Computed values

| compound | system | functional | remark | Ga 1s binding energy shift in the initial-state approximation, relative to the Ga mean in the pristine film [eV] | change in the atom's initial-state Ga 1s binding energy on introducing the defect [eV] |
|---|---|---|---|---|---|
| amorphous InGaZnO4 of low density (5.53 g/cm³) | Ga atom (bonded to 4 O; 3.07 Å from the defect) at an O vacancy holding two H (charge +2; as one H on metal and a hydroxyl; the missing O was bonded to 4 In; nearest metals In at 2.3 Å, In at 2.3 Å, In at 2.3 Å, In at 2.6 Å and Ga at 3.6 Å) | DFT-r2SCAN | not checked against measurements; a learned potential made the glass; without the cell's charged background, about 0.2 eV higher per unit of positive charge; with the core hole its sign may differ | 0.03 | 0.33 |